Calculated properties

PBE0-D3(BJ) on r2SCAN+rVV10 geometries gives the reaction Si-H + NH3 → Si-NH2 + H2 of one molecule with one Si-H bond in hydrogenated amorphous Si network (H12Si108) in which 10% of the atoms are H (at one representative 1.5 Å bond, attacked Si with bond lengths Si–H 1.50 Å and Si–Si 2.35, 2.36 and 2.36 Å, leaving H bonded to 1 Si) (remark: barely checked against measurements; a learned potential made the glass; probably about 0.2 eV too low, to judge by coupled cluster on molecules; the highest of 2 saddles) an ETS − E(lowest state of the molecule beside the bond) of 0.39 eV.
r2SCAN-D4//ωB97X-D3(BJ) gives the gas-phase dissociation P(NH2)(OtBu)2 → P(NH2)(OtBu) + OtBu (remark: not checked against measurements) a dissociation energy at 0 K of 3.60 eV.
ωB97M-V//ωB97X-D3(BJ) gives the gas-phase dissociation W(CO)5(SMe2)⁻ (in loosely held pieces) → W(CO)5⁻ + Me2S (remark: not checked against measurements) a reaction energy for dissociation at 0 K of 0.22 eV.
harmonic transition-state theory on r2SCAN+rVV10//rev-vdW-DF2 gives (CH3)2NNH2* → N(CH3)2* + NH2* over Ru(0001) precovered with 1,3-cyclohexadiene at 1.9 nm⁻² (1.59 nm² cell, chd: 1,3-cyclohexadiene) (remark: the same calculation in rev-vdW-DF2 missed its lab check on clean surfaces' barriers; may be too fast, as any rise to the separated fragments isn't counted) a decadic logarithm of the forward rate coefficient in s⁻¹ at 200 °C of 9.5, a decadic logarithm of the forward rate coefficient in s⁻¹ at 300 °C of 10.2 and a decadic logarithm of the forward rate coefficient in s⁻¹ at 400 °C of 10.6.
transition-state theory on rev-vdW-DF2 on r2SCAN+rVV10 geometries predicts that one Ar atom in MgSiO3 with an amorphous structure (remark: not checked against measurements; a learned potential made the glass; uncertain by an order of magnitude or more; a real film may be far more permeable; in some cells a lower path may be missing, or one of the path's saddles is unconfirmed, so the barrier may be too low) has a log₁₀[P/(mol m⁻¹ s⁻¹ Pa⁻¹)] for the dilute gas at 25 °C, 5-cell median of -74.9, a log₁₀[P/(mol m⁻¹ s⁻¹ Pa⁻¹)] for the dilute gas at 200 °C, 5-cell median of -52.5, a log₁₀[P/(mol m⁻¹ s⁻¹ Pa⁻¹)] for the dilute gas at 400 °C, 5-cell median of -41.2 and a log₁₀[P/(mol m⁻¹ s⁻¹ Pa⁻¹)] for the dilute gas at 900 °C, 5-cell median of -29.7.
ωB97X-D3(BJ) gives the reactant complex of the gas-phase ligand exchange TiHF3 + BH3 → TiH2F2 + BH2F (singlet) an entropy relative to the separated reactants at 298 K and 1 bar of -156.0 J/(mol K), a Ti–B distance for the extra bond between the two reactants of 2.14 Å, a MBO(Ti–B) for the additional bond between reactants 1 and 2 of 0.62, a Ti–H distance for the extra bond between the two reactants of 1.99 Å, a MBO(Ti–H) for the additional bond between reactants 1 and 2 of 0.25 and a H–B distance for the extra bond between the two reactants of 1.25 Å.
hybrid DFT (HSE06) gives a complex of a Ga dopant on an Al site and a Hf dopant on an Al site in aluminum nitride (charge 0, spin 1/2, about C1 symmetry, nucleus: Al with 4 N at 1.87 to 1.90 Å, 5.34 Å from the atom with the most spin) (remark: the isotropic part lacks core polarization) a ²⁷Al principal hyperfine constant Aii (smallest in magnitude) of 23.0 MHz, a principal ²⁷Al hyperfine coupling of second-largest magnitude of 23.1 MHz and a ²⁷Al principal hyperfine constant Aii (largest in magnitude) of 26.6 MHz.
PBE0-D3(BJ)/SMD//B3LYP-D4 gives Sc-O bond scission in Sc(OH)2(H2O)-OSi(OH)3 (Sc silicate cluster model) by aqueous HF in the presence of H3O⁺ (3 additional explicit water molecules, 1 M preassociated etchant, incoming ligand binds to the metal first) (remark: this method missed its lab check; the change with temperature is unreliable; the metal has fewer neighbors than in many solids, so may react far more easily than its film; the metal may hold too few waters; ωB97M-V's barriers on metals are below measured ones; forms with a further bridge, which can be much lower, were left out) a common logarithm of the transition-state theory (TST) rate per bond per second with 1 molar pre-associated etchant at 80 °C of 4.8.